According to HSE06, Cu2ZnGeS2Te2 in C2 (+2.4% biaxial strain in the (001) plane, other dimensions held) has a mean nearest-neighbour distance of 2.414 Å, a min. Cu–1NN distance of 2.373 Å and a d_max from Cu to its first coordination shell of 2.377 Å.
At the r2SCAN level, MgBe3S3Se in Pmm2 (on the lattice of CdBe3S3Se) shows a mean nearest-neighbour distance of 2.211 Å and a ⟨d⟩ from the Mg site to its 4 NNs of 2.428 Å.
According to HSE06, β-tridymite SiO2 in P63/mmc (+3.6% shear strain between [1-100] and [0001]) has a mean nearest-neighbour distance of 1.600 Å, a min. Si–1NN distance of 1.596 Å and a d_max from Si to its first coordination shell of 1.608 Å.
According to r2SCAN, FeS (iron sulfide) in #194 (in the unit cell of VS) has a mean nearest-neighbour distance of 2.379 Å and a ⟨d⟩ from the Fe site to its 6 NNs of 2.379 Å.
At the r2SCAN level, CoB2PbO6 in R-3 (on the lattice of CoB2SnO6) (remark: doubtful: the cells may be in different spin or electronic states, so their differences needn't come from the stated change) shows a mean nearest-neighbour distance of 1.518 Å and a ⟨d⟩ from the Pb site to its 6 NNs of 2.344 Å.
At the HSE06 level, Pb4MgSSe4 in #87 ((001) biaxial strain, ε∥ = +1%, ε⊥ = 0) shows a mean nearest-neighbour distance of 2.842 Å, a min. S–1NN distance of 2.925 Å and a d_max from S to its first coordination shell of 3.045 Å.
At the r2SCAN level, Hf4CoNi3Si4 in Pmm2 (on the lattice of V4CoNi3Si4) shows a mean nearest-neighbour distance of 2.265 Å and a mean first-shell distance ⟨R⟩ for the Hf site of 2.607 Å.
At the r2SCAN level, Ni5Co2SiGe3 in P3m1 (+1.8% shear strain between [1-100] and [11-20]) shows a mean nearest-neighbour distance of 2.319 Å, a min. Co–1NN distance of 2.253 Å and a d_max from Co to its first coordination shell of 2.663 Å.
At the PBEsol level, UNi2Ge2 (uranium nickel germanide) in #139 ((100) biaxial strain, ε∥ = +3%, ε⊥ = 0) shows a mean nearest-neighbour distance of 2.520 Å, a min. Ge–1NN distance of 2.365 Å and a d_max from Ge to its first coordination shell of 2.520 Å.
At the r2SCAN level, KSc2Cl6 in P-31m (on the lattice of KSc2Br6) shows a mean nearest-neighbour distance of 2.689 Å and a ⟨d⟩ from the Cl site to its 2 NNs of 2.596 Å.
According to HSE06+D3, SiSe2 in #164 (-3% [11-20] uniaxial strain, lateral dimensions fixed) has a mean nearest-neighbour distance of 2.415 Å, a min. Se–1NN distance of 2.415 Å and a d_max from Se to its first coordination shell of 2.450 Å.
According to r2SCAN, Ga2TeS in #123 (in the unit cell of Al2TeS) has a mean nearest-neighbour distance of 2.768 Å and a ⟨d⟩ from the Ga site to its 6 NNs of 2.779 Å.
According to PBEsol, intermetallic Ru3Co4Ga in #123 (in the unit cell of Fe3Co4Ga) has a mean nearest-neighbour distance of 2.418 Å and a ⟨d⟩ from the Ru site to its 8 NNs of 2.446 Å.
At the r2SCAN level, Ge7Si4C3 in R3m (+2.4% biaxial strain in the (0001) plane, other dimensions held) shows a mean nearest-neighbour distance of 2.149 Å, a min. Si–1NN distance of 1.890 Å and a d_max from Si to its first coordination shell of 2.414 Å.
According to HSE06, Cs3Na3Sb2 (cesium sodium antimonide) in #156 (in the unit cell of Cs3Na3Bi2) has a mean nearest-neighbour distance of 3.485 Å and a mean first-shell distance ⟨R⟩ for the Sb site of 3.580 Å.
According to r2SCAN, intermetallic ZnPd3 in #194 (in the unit cell of MnPd3) has a mean nearest-neighbour distance of 2.742 Å and a ⟨d⟩ from the Zn site to its 12 NNs of 2.759 Å.